| formula | space group | experiment | theory | result |
|---|---|---|---|---|
| CsZrF5 | P4/mmm | - | hybrid DFT (HSE06) | computed smallest direct band-gap energy Eg,dir 8.23 eV |
| CaIn2As2 | P63/mmc | - | DFT (PBE) | E_f -0.60 eV/atom |
| Li₅YO₄ | C2/m | - | r2SCANh | V/N 9.6 Å^3/atom |
| LuSbO₄ | I4₁/a | - | hybrid DFT (HSE06) | computed smallest direct band-gap energy Eg,dir 4.27 eV |
| BaZr2SnSe6 | P21/m | - | HSE06+D3 | E_f -1.50 eV/atom |
| wurtzite MnO | P6₃mc | MnO (Fm-3m): formation enthalpy = -90 kcal/mol | DFT (PBE) | E_f -1.36 eV/atom |
| RbMgAs | P213 | - | DFT (r2SCAN) | V/N 31.4 Å^3/atom |
| GaAlO₃ | R3c | - | DFT (r2SCAN) | magnetic moment 0.00 μ_B/atom |
| NiAl₃ | Fm3̄m | NiAl3 (orthorhombic, Pnma): formation enthalpy = -36 kcal/mol (298 K) | DFT (r2SCAN) | E_f -0.08 eV/atom |
| Tl₄CdCl₆ | Im3̄m | - | HSEsol | computed VBM–CBM gap 3.75 eV |
| Pb2SnF6 | P-1 | - | DFT (PBE) | E_f -2.32 eV/atom |
| MnCu₂BeAs | P4/nmm | - | r2SCAN+rVV10 | magnetic moment 0.00 μ_B/atom |